Calculated properties

crystal & space group & functional & calculated bandgap [eV] \\
\hline
ZrTi2O6 (zirconium titanium oxide) & No. 8 & HSE06 & 4.68 \\